Calculated properties

r²SCAN run on (0001) RbPbIO₆ surface [P6₃22], top layer a half layer of Rb, then 3 O, from the bulk band edges finished: ionisation energy = 5.36 eV
r2SCAN with HSE06 band edges run on NaErS2 [R-3m], Fe on Er's site, in the growth that favours it most finished: energy of formation for net charge +2 with the electron chemical potential at the VBM = 0.39 eV, energy of formation for net charge +1 with the electron chemical potential at the VBM = 0.51 eV, energy of formation for net charge 0 with the electron chemical potential at the VBM = 0.90 eV, energy of formation for net charge -1 with the electron chemical potential at the VBM = 2.66 eV, energy of formation for net charge -2 with the electron chemical potential at the VBM = 5.93 eV, energy of formation for net charge -3 with the electron chemical potential at the VBM = 10.06 eV
r2SCAN+rVV10 run on Cs3HgBr5 [Pnma], (011) surface, ending in Br over Br and Cs, from the bulk band edges finished: E_vac − E_CBM = 3.66 eV
r²SCAN run on zirconium nickel phosphide Zr₄NiP [P4/mcc], (100)-oriented surface, top layer Zr, then Ni finished: work function φ = 3.00 eV
r²SCAN run on (100) B2 TiFe surface, top layer a half layer of Fe, then Ti finished: outward relaxation of surface Fe atoms relative to the slab center = -0.30 angstrom
r2SCAN with HSE06 band edges run on Ga₃Al₂P₃S₃ [Pmm2], V_{Al} center finished: transition level ε(3+/+) measured from the VBM = 0.12 eV, transition level ε(3+/+) measured down from the CBM = 2.55 eV, transition level ε(+/0) measured from the VBM = 0.69 eV, transition level ε(+/0) measured down from the CBM = 1.98 eV, transition level ε(0/-) measured from the VBM = 0.79 eV, transition level ε(0/-) measured down from the CBM = 1.88 eV
r²SCAN run on α-quartz SiO₂ [P3₂21], (Oᵢ + Oᵢ) complex finished: transition level ε(+/0) measured from the VBM = 0.35 eV, transition level ε(0/-) measured from the VBM = 3.39 eV, transition level ε(-/2-) measured from the VBM = 4.33 eV
r²SCAN run on monoclinic ZrO₂, (Ca_{Zr} + Ge_{Zr}) complex finished: energy of the lowest-lying structure found with net charge -2 and pair distance 4.56 Å, referenced to the closest pair = 0.42 eV
r²SCAN run on erbium iridium germanide ErIrGe₂ [Immm], (001)-oriented surface, top layer 2 Er, then 2 Ge finished: work function φ = 2.51 eV
r²SCAN run on Fe-Ni compound FeNi₃ [I4/mmm], Mg at infinite dilution (remark: it replaces Fe) finished: enthalpy of solution at saturation = 0.78 eV, solute misfit volume = 3.5 Å³ per solute atom
r2SCAN+rVV10 with HSE06 band edges run on potassium dysprosium sulfide KDyS₂ [R3̄m], Mg_{Dy} center (remark: 4f levels left out) finished: transition level ε(0/-) measured from the VBM = 0.59 eV, transition level ε(0/-) measured down from the CBM = 2.62 eV
HSE run on 2H-WSe₂ [P6₃/mmc], W_{Se} center finished: transition level ε(2+/+) measured from the VBM = 0.07 eV, transition level ε(2+/+) measured down from the CBM = 1.45 eV, transition level ε(+/0) measured from the VBM = 0.67 eV, transition level ε(+/0) measured down from the CBM = 0.86 eV, transition level ε(0/-) measured from the VBM = 1.10 eV, transition level ε(0/-) measured down from the CBM = 0.43 eV
r²SCAN run on InZr4N3 [P63/mmc] finished: volume per atom = 14.7 Å^3/atom
r2SCAN+U run on potassium sodium iron oxide K₂NaFeO₃ [Cmme], (111)-oriented surface, top layer K, then O, from the bulk band edges finished: E_vac − E_CBM = -0.03 eV
r²SCAN run on calcium indium oxide Ca₆InO₈ [Fm3̄m], (111)-oriented surface, top layer a half layer of Ca, then O finished: isotropic surface stress f (tensile positive) = -1.2 N/m
HSE run on zinc-blende InP [F4̄3m], (Mg_{In} + V_{In}) complex (remark: Mg_In–v_In can rearrange into a lower defect; v_In can rearrange into a lower defect) finished: pairing energy ((Mg_{In}–V_{In}) (q = -3) from Mg_{In} (q = -1) + V_{In} (q = -2), positive = bound) = -0.38 eV
r²SCAN run on (NbₓTi₁₋ₓ)₂AlC (x = 0.25) [P6₃/mmc], chemically disordered alloy finished: volume per atom = 14.0 Å^3/atom
r2SCAN+rVV10 on a learned potential's paths run on GaAlSb2 [I-42d], Al migration by the vacancy mechanism, charge: 3, path: the easiest finished: migration barrier E_m = 1.75 eV
HSE run on zircon-type HfSiO₄, (F_{O} + Y_{Hf}) complex (remark: shallow levels aren't counted) finished: most positive stable net charge = 1 e
r2SCAN+rVV10 with HSE06 band edges run on Na2AuSb [Cmcm], Mg on Na's site, in the growth that favours it most (remark: further charges may be stable) finished: energy of formation for net charge +1 with the electron chemical potential at the VBM = 0.17 eV, energy of formation for net charge 0 with the electron chemical potential at the VBM = 0.83 eV
r2SCAN+rVV10 run on (110) C₈H₈BF₂LiN₂O₄ surface [P2₁/m], top layer F, then H (out of CH₂), BO (out of BOF), F (out of NF), C, H, COH (out of COH₃), CO (out of COH) and C₂H, from the bulk band edges finished: E_vac − E_CBM = 3.77 eV
r2SCAN with HSE06 band edges run on strontium zirconium oxide SrZrO₃ [Pnma], V_{Sr} center (remark: further charges may be stable) finished: N_unpaired (q = +2) = 0.00, N_unpaired (q = -1) = 1, N_unpaired (q = -2) = 0.00
r²SCAN run on Au-Sn compound AuSn₄ [I4₁/a], (101)-oriented surface, top layer a half layer of Sn, then Sn, Sn, Sn and Au finished: work function φ = 4.24 eV
r2SCAN with HSE06 band edges run on strontium indium tantalum oxide Sr₂InTaO₆ [P2₁/c], V_{O} center, 4e (0.33, 0.23, 0.04) (remark: further charges may be stable) finished: zero-phonon transition energy for hole capture by the q = +1 defect = 3.15 eV, Franck–Condon relaxation energy on hole trapping by the +1 charge state = 1.13 eV, average phonon energy ⟨ħω⟩ for hole trapping at a defect of charge +1 = 50 meV, S (Huang–Rhys, lower bound) for h⁺ capture at q = +1 = 22.4, classical energy barrier for hole capture by multiphonon emission at charge +1 = 0.90 eV, emission peak energy for radiative hole capture in charge state +1 = 2.02 eV